DFT results

Sr2Pd (space group I4/mcm) was studied in SCAN, where its cell volume per atom equals 33.3 Å³ per atom.